Simulation summary

compound & space group & case & theory & remark & result \\
\hline
C-type scandium oxide & - & Mg atom occupying a Sc lattice site, on the Sc site with 6 O neighbours at a mean 2.12 Å, net spin 1 μB at charge 0 and 0 μB at charge -1, in a metastable form at charge 0 & DD-r2SCAN & the same atoms are lower as another defect; from an extrapolated curve; such barriers missed their lab check, and real ones can be far lower & classical barrier for hole capture at charge state -1 (configuration-coordinate diagram) 0.00 eV; activation barrier for capture of a hole at charge -1, Marcus model 0.01 eV \\
Mo$_{3}$Si (trimolybdenum silicide) & No. 223 & Na dissolved, rich limits set by the pure elements or spontaneous vacancies, ignoring other compounds & PBEsol on r2SCAN geometries & not checked against measurements & Q$_{int}$ (equilibrium, Mo-rich, from the most stable site) 6.68 eV; Q$_{int}$ (equilibrium, Si-rich, from the most stable site) 7.16 eV \\
NbSi2 & P6222 & Os on Nb's site, rich limits set by the pure elements or spontaneous vacancies, ignoring other compounds & optB86b-vdW on r2SCAN geometries & not checked against measurements & heat of solution of bulk osmium at the Nb-rich limit 1.28 eV; heat of solution of bulk osmium at the Si-rich limit -0.31 eV \\
wurtzite ZnO, clean (10$\bar{1}$0) surface & - & ordered monolayer of the phosphonic acid C10H6F17O3P (R-PO(OH)2 → RPO3H* + H*, R = 1H,1H,2H,2H-perfluorodecyl, H* on a surface anion), 1.99 molecules per nm², 1 per cell & r2SCAN+rVV10 on rev-vdW-DF2 geometries & this kind of calculation missed its lab check; such changes were mostly too negative & coating-induced work function change Δφ from the vacuum level shift under flat-band conditions 0.53 eV \\
bare Si(001)-2×1 & - & band of the Ge-Si stretch of SiH bonded to two Cl and Ge (one mode per cell) at the reacting site after the step SiH2Cl2(g) → SiHCl2* + H* (at the two atoms of one dimer (bare Ge and bare Ge)), 2.4 nm² cell & rev-vdW-DF2 & the product may have lower forms & average bond length for the stretching mode 2.372 Å \\
non-crystalline GeS$_{2}$ & - & reaction Ge-S + HBr → Ge-Br + H-S of one molecule with one Ge-S bond, at one 2.21 Å bond picked as typical, with the attacked Ge bonded to 4 S, and the leaving S to 2 Ge at an angle of 98° to the bond, before the molecule comes & r2SCAN+rVV10 & a learned potential made the glass & q$_{Bader}$(attacked Ge) 1.34 e; Bader charge on the leaving S atom -0.70 e \\
monoclinic hafnium oxide & - & complex formed by a Ba atom occupying a Hf lattice site and a Ta atom occupying a Hf lattice site, in its lowest form at each charge & DD-r2SCAN & not checked against measurements & defect relaxation volume in charge state -2 at E$_{F}$ = E$_{VBM}$ 18.3 Å^3; relaxation volume (charge state -2, electron reservoir at the CBM) 15.8 Å^3 \\
zinc blende gallium arsenide & No. 216 & Nb atom occupying a Ga lattice site, net spin 1 μB at charge +1 and 2 μB at charge 0 & r2SCAN & this method missed its lab check & (0/+1) level relative to the valence band maximum 0.13 eV; (0/+1) level's depth below the conduction band minimum 0.83 eV \\
HfO$_{2}$/SiO$_{2}$ on Si$_{0.75}$Ge$_{0.25}$(001) pseudomorphically strained to Si & - & Si atom (bonded to 1 H at 1.55 Å, 2 Si at 2.36 to 2.38 Å and 1 P at 2.37 Å; bonded to the added H and P; 1.3 Å into the Si0.75Ge0.25 from the Si0.75Ge0.25/SiO2 interface at the channel's upper face) at P on Si's site with added H (charge 0; 1.9 Å into the Si0.75Ge0.25 from the Si0.75Ge0.25/SiO2 interface at the channel's upper face) in a stack & HSE06 ΔSCF & atoms' shifts narrowly missed their lab check; one small model of the interface; the alloy is an ordered stand-in; the frozen core made Si's shifts 12% too large in test molecules & Si 2p core-level shift relative to the mean binding energy inside defect-free Si$_{0.75}$Ge$_{0.25}$ 0.33 eV \\
amorphous Ga-Zn mixed oxide with a molar Ga-to-Zn ratio of 1:2 & - & O atom (bonded to 1 Ga and 2 Zn at 1.79 to 1.97 Å), defect-free, quenched sample 5 & LAK on r2SCAN geometries & such values missed their lab check; a learned potential made the glass & C_Q(¹⁷O) 5.06 MHz \\
amorphous InGaZnO_x (In/Ga/Zn molar ratio 2/3/1) & - & Ga atom (with a share of the trapped electrons; neighbours O at 1.81, 1.91 and 1.95 Å; nearest metal In at 2.57 Å; 3.46 Å from the defect) at interstitial H (charge -1; as a hydroxyl; nearest metals Ga at 2.3 Å, Zn at 2.5 Å, Zn at 2.8 Å, Ga at 2.9 Å and In at 2.9 Å) & HSE06 ΔSCF on r2SCAN geometries & not checked against measurements; a learned potential made the glass; it may ionize in a larger cell; metals trap two of the electrons, and in HSE06 such forms are almost never as stable as charge +1; without the cell's charged background, about 0.2 eV higher per unit of positive charge & Ga 2p binding energy relative to the average for gallium in the defect-free film -1.00 eV \\
Hf adatom on Rh(110) & - & - & transition-state theory on RPBE with PBEsol's prefactor & the same calculation in r2SCAN+rVV10 missed its lab check on barriers; the adatom is metastable, as it's lower once it enters or rearranges the surface & rate constant k$_{hop}$(25 °C) per path, easiest direction 3.9e+07 s⁻¹; rate constant k$_{hop}$(100 °C) per path, easiest direction 3.1e+08 s⁻¹; rate constant k$_{hop}$(250 °C) per path, easiest direction 3.3e+09 s⁻¹; rate constant k$_{hop}$(400 °C) per path, easiest direction 1.2e+10 s⁻¹ \\